{"formula": "one Ag atom on free-standing pristine monolayer 1H-MoS2, at 4% biaxial tension", "case": "at the transition state for passing through", "xc": "r²SCAN+rVV10", "structural deformation energy of the sheet [eV]": 5.20}
{"formula": "one Pt atom on free-standing pristine monolayer 1H-MoS2, at 2% biaxial tension", "case": "at the transition state for passing through", "xc": "r²SCAN+rVV10", "structural deformation energy of the sheet [eV]": 6.26}
{"formula": "single molybdenum adatom on suspended monolayer SnS₂ (1T polytype) without defects", "case": "activated state for permeation through the membrane", "xc": "r²SCAN+rVV10", "structural deformation energy of the sheet [eV]": 6.67}
{"formula": "one Sc atom on free-standing graphene with a four-atom vacancy (one C plus its three nearest neighbours removed) whose 6 rim atoms each carry one H", "case": "activated state for permeation through the membrane", "xc": "r²SCAN+rVV10", "structural deformation energy of the sheet [eV]": 1.01}
{"formula": "one Nb atom on a free-standing trigonal-prismatic (1H) MoS₂ monolayer with two adjacent S top-bottom pairs missing", "case": "activated state for permeation through the membrane", "xc": "r²SCAN+rVV10", "structural deformation energy of the sheet [eV]": 2.20}
{"formula": "one Mo atom on free-standing pristine monolayer h-BN, at 6% biaxial tension", "case": "at the transition state for passing through", "xc": "r²SCAN+rVV10", "structural deformation energy of the sheet [eV]": 9.71}
{"formula": "one Li atom on free-standing monolayer GaS with one S vacancy in the upper face", "case": "at the transition state for passing through", "xc": "r²SCAN+rVV10", "structural deformation energy of the sheet [eV]": 1.27}
{"formula": "one Ti atom on free-standing pristine monolayer 1H-MoS₂, at 2% biaxial tension", "case": "activated state for permeation through the membrane", "xc": "r²SCAN+rVV10", "structural deformation energy of the sheet [eV]": 6.33}
{"formula": "one Cs atom on free-standing monolayer 1H-MoS2 with a 21.8° tilt boundary of pentagons and heptagons, with Mo-Mo bonds", "case": "at the transition state for passing through", "xc": "r²SCAN+rVV10", "structural deformation energy of the sheet [eV]": 4.95}
{"formula": "one Cs atom on free-standing graphene with a six-atom hole (one ring) whose 6 rim atoms each carry one H", "case": "at the transition state for passing through", "xc": "r²SCAN+rVV10", "structural deformation energy of the sheet [eV]": 2.17}
{"formula": "single Co adatom on suspended graphene containing a H-passivated divacancy, one H on each of its 4 edge atoms", "case": "activated state for permeation through the membrane", "xc": "r²SCAN+rVV10", "structural deformation energy of the sheet [eV]": 3.11}
{"formula": "one Y atom on a free-standing trigonal-prismatic (1H) WS₂ monolayer with two adjacent S top-bottom pairs missing", "case": "activated state for permeation through the membrane", "xc": "r²SCAN+rVV10", "structural deformation energy of the sheet [eV]": 3.51}
{"formula": "single Sb atom on free-standing pristine h-BN monolayer", "case": "activated state for permeation through the membrane", "xc": "r²SCAN+rVV10", "structural deformation energy of the sheet [eV]": 12.43}
{"formula": "one Xe atom on free-standing graphene with a six-atom hole (one ring) whose 6 rim atoms each carry one H", "case": "transition-state structure for through-plane transport", "xc": "r²SCAN+rVV10", "energy penalty for distortion of the host sheet [eV]": 2.03, "total spin magnetic moment [Bohr magnetons]": 0.00}
{"formula": "single Cd atom on freestanding 1H-WS₂ monolayer with one S vacancy in the top S layer", "case": "activated state for permeation through the membrane", "xc": "r²SCAN+rVV10", "structural deformation energy of the sheet [eV]": 7.55}
{"formula": "single Au adatom on a free-standing pristine 1H-WSe₂ monolayer", "case": "activated state for permeation through the membrane", "xc": "r²SCAN+rVV10", "structural deformation energy of the sheet [eV]": 6.10}